According to ωB97X-D3(BJ), the transition state of the gas-phase ligand exchange YCl3 + SiH2I2 → YCl2I + SiH2ClI (singlet path) has a length of the breaking Y–Cl bond of 2.59 Å, a MBO of the breaking Y–Cl bond of 0.55, a length of the breaking Si–I bond of 2.79 Å, a MBO of the breaking Si–I bond of 0.61, a length of the forming Y–I bond of 2.88 Å and a forming-bond Y-I Mayer BO of 0.64. At the ωB97X-D3(BJ) level, gaseous YCl2(NMe2) (name: dichloro(dimethylamido)yttrium) shows an Y–Cl distance (center to ligand) of 2.470 Å, an Y–N distance of 2.091 Å, an angle subtended at Y by two Cl atoms of 128 degrees and a ∠Cl–Y–N of 116 degrees. At the ωB97X-D3(BJ) level, the gas-phase conversion of YCl₃ to Y(OOH)Cl₂ via protonolysis by H₂O₂ with release of HCl shows a r(Y–Cl) of the reacting bond in the first reactant of 2.43 Å, a Mayer bond order of the first reactant's reacting yttrium–chlorine bond of 1.02, a first reactant's Hirshfeld charge on yttrium of 0.87 e, an internuclear distance of the reacting H–O bond in the second reactant of 0.97 Å and a MBO(H–O) for the reacting bond in the second reactant of 0.98.